First-principles data

amorphous In-Ga-Zn oxide (In:Ga:Zn = 2:2:1), Ga atom (bonded to 4 O; 3.71 Å from the defect) at interstitial H (charge -1; as H on metal; nearest metals In at 1.8 Å, Ga at 2.7 Å, In at 2.9 Å, Ga at 3.3 Å and Ga at 3.7 Å) by LAK on r2SCAN geometries (remark: such values missed their lab check; a learned potential made the glass; usually not the lowest form at this charge; includes a lasting rearrangement of the glass) => ⁷¹Ga NMR quadrupolar coupling parameter C_Q -17.7 MHz
amorphous HfO$_2$ with 6.7 OH sites per square nanometer on which Ru(dmbd)(CO)$_3$ has released CO to leave adsorbed Ru(dmbd)(CO)$_2$, reaction Ru(dmbd)(CO)2* + H2 → Ru(dmbd)(CO)2(H2) (which leaves the surface), 1.19 nm² supercell by r2SCAN+rVV10 (remark: not checked against measurements; a lower path may exist; one patch of a glass that a learned potential made; the precursor's own reaction is doubtful; the reference surface relaxed to a lower form; the saddle may be that of another motion) => ΔE‡ relative to the separated reactants 0.65 eV